C10H10Br2CdN2 in Pnnm, No. 58 by r2SCAN+rVV10 -> mean atoms-in-molecules (AIM) basin volume for N 14.1 Å^3, mean atoms-in-molecules (AIM) basin volume for H 6.2 Å^3, mean atoms-in-molecules (AIM) basin volume for Cd 16.1 Å^3, mean atoms-in-molecules (AIM) basin volume for C 11.5 Å^3, mean atoms-in-molecules (AIM) basin volume for Br 37.6 Å^3
B14La4Ni in P4/mnc, No. 128 by DFT (r2SCAN) -> 5d-projected local density of states at the Fermi level per eV per lanthanum atom 0.24, 4f-projected local density of states at the Fermi level per eV per lanthanum atom 0.050, 3d-projected local density of states at the Fermi level per eV per nickel atom 0.42, 2p-projected local density of states at the Fermi level per eV per boron atom 0.098